DFT results

- Y2CoTi2N5 in C2/c: r2SCAN density 5.90 g/cm³, energy above competing phases 40 meV/atom, cohesive energy 6.18 eV/atom, states at Fermi level 0.06 per eV per atom
- hexagonal BaAgBi in P6_3/mmc: r²SCAN+rVV10 shear modulus 26 GPa, Young's modulus 65 GPa
- trigonal Mg3Rh2Sb4 in P-3m1: r²SCAN+rVV10 density 6.53 g/cm³, energy above competing phases 229 meV/atom, cohesive energy 3.45 eV/atom, states at Fermi level 0.37 per eV per atom
- rhombohedral BeMnO3 in R-3: r²SCAN+U magnetic moment 0.00 μB per atom
- NiAuSn2Bi4 in P21/m: r²SCAN+rVV10 volume 27.6 Å³ per atom
- monoclinic Ag2VO(SO4)2 in Cc: r²SCAN+U+rVV10 (remark: the magnetic order is undecided) largest atomic moment 0.72 μB, magnetisation 0.07 T, lead of parallel spins over the best other order 0.0 meV per magnetic atom
- tetragonal Rh2NbAl in P4/mmm: r2SCAN volume 14.4 Å³ per atom
- triclinic gallium(I) oxide in P-1: r2SCAN volume 15.9 Å³ per atom
- rhombohedral Hg3P2I2 in R-3m: r²SCAN+rVV10 formation energy -0.17 eV per atom
- monoclinic Co4As11Te in Cm: r2SCAN density 6.89 g/cm³, energy above competing phases 52 meV/atom, cohesive energy 3.52 eV/atom, states at Fermi level 0.29 per eV per atom
- NiTi2Te5 in P-3m1: r²SCAN+rVV10 formation energy -0.64 eV per atom
- rhombohedral CdFe4V2O12 in R3m: HSE06 largest atomic moment 3.85 μB, magnetisation 0.00 T, lead of parallel spins over the best other order -206 meV per magnetic atom
- orthorhombic CaNdCo3 in Cmc2_1: r2SCAN (remark: 4f moments left out) magnetic moment 0.00 μB per atom
- tetragonal Sr9LaNi5O20 in I4: r²SCAN+U computed band gap 0.00 eV
- tetragonal HgAu2In4Te8 in P-42m: r2SCAN bulk modulus 22 GPa
- orthorhombic PdCu2Sb2 in Pmn2_1: r²SCAN+rVV10 formation energy -0.18 eV per atom
- rhombohedral Zr3Cd2B4 in R3m: r2SCAN volume 14.2 Å³ per atom
- Dy2MgS4 in Pbam: r2SCAN (remark: 4f moments left out) magnetic moment 0.00 μB per atom
- Sr3GaO2 in Pmmn: r2SCAN formation energy -2.10 eV per atom
- monoclinic Zn2(CO3)S in P2: r²SCAN+rVV10 energy above competing phases 56 meV/atom, cohesive energy 4.62 eV/atom
- Ba3Mo2As4 in Cmmm: r2SCAN density 5.68 g/cm³, energy above competing phases 70 meV/atom, cohesive energy 4.11 eV/atom, states at Fermi level 0.29 per eV per atom
- BaNi2Fe8O13(TeO3)2 in R3: r²SCAN+U+rVV10 magnetic moment 0.00 μB per atom
- Ba4Ni5Ti4O20 in P3m1: r²SCAN+U density 5.70 g/cm³
- hexagonal Ti2RuO in P6_3/mmc: r2SCAN density 7.17 g/cm³, cohesive energy 6.15 eV/atom, states at Fermi level 0.798 per eV per atom
- (100)-oriented tetragonal VCoRuSi surface in P4/nmm: r2SCAN surface energy 2.42 J/m²
- tetragonal Cr3CoGa2 in P4/mmm, double counting: fixed, bands: pbesol, kelvin: 600: PBEsol+DMFT at 600 K with a fixed double counting magnetic ions' share of the states at the poorer edge of the gap by DMFT, taken as 0 if there is no gap or a wide band sets it 0.00 %
- LuScAl2O6 in Pmc21: r2SCAN density 6.39 g/cm³, energy above competing phases 31 meV/atom, cohesive energy 6.84 eV/atom
- rhombohedral ScAlNb2Te6 in R-3m: r²SCAN+rVV10 volume 28.0 Å³ per atom
- monoclinic CaMgGe2O6 in C2/c: r2SCAN magnetic moment 0.00 μB per atom
- triclinic Zn5Ta2O5 in P1: the learned potential PET-MAD, at its own relaxed structure and not DFT's volume in a learned potential, at its own relaxed structure 13.93 Å³ per atom, formation energy in a learned potential, at its own relaxed structures -1.691 eV per atom, energy above rivals in a learned potential, at its own relaxed structures 113 meV per atom
- orthorhombic CoNi2Zn2P2S2 in Pmm2: r²SCAN+rVV10 computed band gap 0.00 eV
- tetragonal CrCoGa4 in P4/mmm: r2SCAN volume 15.0 Å³ per atom